Compound & Symmetry & Case & Functional & Result & observed \\
\hline
Fe3Ir & P63/mmc & - & r²SCAN & density 11.89 g/cm³; energy above competing phases 167 meV/atom; cohesive energy 5.28 eV/atom; states at Fermi level 0.75 per eV per atom & - \\
ZnCo16Ge7O32 & Cm & - & HSE & density 5.82 g/cm³; energy above competing phases 33 meV/atom & - \\
Co24Ir7LiSc16 & C2/m & - & r²SCAN & density 8.39 g/cm³; energy above competing phases 44 meV/atom; cohesive energy 5.22 eV/atom; states at Fermi level 0.54 per eV per atom & - \\
Sc2PtSi & Amm2 & - & r2SCAN+rVV10 & density 7.06 g/cm³; energy above competing phases 16 meV/atom; cohesive energy 5.93 eV/atom; states at Fermi level 0.44 per eV per atom & - \\
ZnBe2Se3 & Cc & - & r²SCAN & density 4.69 g/cm³; energy above competing phases 14 meV/atom; cohesive energy 3.67 eV/atom & - \\
manganese & Im-3m & spin-restricted & r²SCAN & density 8.69 g/cm³; cohesive energy 2.65 eV/atom; states at Fermi level 1.832 per eV per atom & Mn (I-43m): cohesive energy 67 kcal/mol (300 K); Mn (cubic (complex), I-43m): density 7.44 g/cm³ (295 K) \\
P6Pt4Sr & C2/c & - & r2SCAN+rVV10 & density 9.23 g/cm³; energy above competing phases -19 meV/atom; cohesive energy 5.26 eV/atom & - \\
Ru4ScTaTi2 & P4/mmm & - & r²SCAN & density 9.92 g/cm³; energy above competing phases 21 meV/atom; cohesive energy 6.56 eV/atom; states at Fermi level 0.21 per eV per atom & - \\
Ge4Hf5Ta & P4/m & - & r²SCAN & density 12.38 g/cm³; energy above competing phases 4 meV/atom; cohesive energy 6.25 eV/atom; states at Fermi level 0.50 per eV per atom & - \\
beta-boron oxide & - & - & r²SCAN & density 3.10 g/cm³; energy above competing phases 11 meV/atom; cohesive energy 6.71 eV/atom & density 3.11 g/cm³ (B2O3-II); B2O3 (phase not stated): cohesive energy 6.467 eV per atom (heats of formation) \\
Er3InN & Pm-3m & - & r²SCAN & density 9.89 g/cm³; states at Fermi level 0.36 per eV per atom & - \\
Hf2N3Sc2 & C2/m & - & r²SCAN & density 8.78 g/cm³; energy above competing phases 65 meV/atom; cohesive energy 6.84 eV/atom; states at Fermi level 0.28 per eV per atom & - \\
Ni(NO3)2·2H2O & P21/c & - & r2SCAN+U+rVV10 & density 2.68 g/cm³; energy above competing phases -7 meV/atom & - \\
Li4Mn3Ti5O16 & Pm & - & r2SCAN+U & density 3.82 g/cm³; energy above competing phases 22 meV/atom & - \\
chalcopyrite AgInS2 & I-42d & - & r²SCAN & density 4.84 g/cm³; energy above competing phases -32 meV/atom; cohesive energy 3.36 eV/atom & density 5 g/cm³ (chalcopyrite, low-temperature form) \\
Co3Ga & Fm-3m & - & r²SCAN & density 8.96 g/cm³; cohesive energy 4.34 eV/atom; states at Fermi level 0.76 per eV per atom & - \\
B2O6SnZr & R-3 & - & r²SCAN & density 4.47 g/cm³; energy above competing phases 71 meV/atom; cohesive energy 6.43 eV/atom & - \\
Pb4S5Sb2Te2 & R-3m & - & r2SCAN+rVV10 & density 6.87 g/cm³; energy above competing phases 8 meV/atom; cohesive energy 3.44 eV/atom & - \\
MgB2O4 & C2/c & - & r²SCAN & density 3.34 g/cm³; energy above competing phases 41 meV/atom; cohesive energy 6.33 eV/atom & - \\
InN4Zr6 & Cmcm & - & r²SCAN & density 7.27 g/cm³; energy above competing phases 87 meV/atom; cohesive energy 6.52 eV/atom; states at Fermi level 0.42 per eV per atom & - \\
O9Si4Sr & P-6c2 & - & r²SCAN & density 3.43 g/cm³; energy above competing phases 33 meV/atom; cohesive energy 6.34 eV/atom & - \\
TaZn2 & P63/mmc & - & r²SCAN & density 11.86 g/cm³; energy above competing phases -33 meV/atom; cohesive energy 3.79 eV/atom; states at Fermi level 0.32 per eV per atom & - \\
Ac2HgIn & Pmma & - & r²SCAN & density 9.43 g/cm³; energy above competing phases 39 meV/atom; cohesive energy 3.02 eV/atom; states at Fermi level 1.03 per eV per atom & - \\
Ge2Mn2U & I4/mmm & - & r²SCAN & density 8.97 g/cm³; energy above competing phases -83 meV/atom; cohesive energy 4.34 eV/atom; states at Fermi level 0.67 per eV per atom & - \\